Calculated properties

When Zr3NbC2N2 (space group R-3m) is calculated with PBEsol, the formation energy is -1.4 eV/atom. When BaPd5Ga2 (space group Immm) is calculated with HSE06 (remark: doubtful: it includes the strain energy of another functional's geometry), the formation energy is -0.8 eV/atom. We ran PBEsol on Cd3Zn3Te3SSe2 (space group Cm) and found that its formation energy is -0.5 eV/atom. When NbRuNiAl (space group F-43m) is calculated with BLYP (remark: doubtful: it includes the strain energy of another functional's geometry), the formation energy is -0.4 eV/atom.